Task: estimate the mBEEF result for the (110) surface of PuRu (space group Pm-3m) (4.7 Å film) (remark: doubtful: it includes the strain energy of another functional's geometry).
Answer: specific surface energy 1.03 J m⁻²

Q: What does PET-OMat-S (machine-learned potential) give for a (10-10)-oriented Co8 Fe1 Ni3 surface (space group P-31m, #162) (3.7 Å slab)?
A: The specific surface energy is 2.50 J m⁻².

Q: What does HISS give for a (001)-oriented Ba1 S3 Te1 surface (space group Pnma, #62) (11.0 Å slab) (remark: doubtful: it includes the strain energy of another functional's geometry)?
A: The specific surface energy is 0.26 J m⁻².

Task: estimate the DFT-HSE06 result for the (100) surface of Ru3PtNi2 (space group Pmma) (7.4 Å film) (remark: doubtful: it includes the strain energy of another functional's geometry).
Answer: specific surface energy 2.63 J m⁻²